crystal  functional  remark  distance to the nearest Al atom (at its lowest site) [Å]  height above the clean surface's outermost atom (at its lowest site) [Å]  magnitude of its Hirshfeld spin moment (at its lowest site) [μB]
isolated Co adatom on Al(111)  r2SCAN+rVV10  functionals disagree on its spin  2.38  1.64  1.95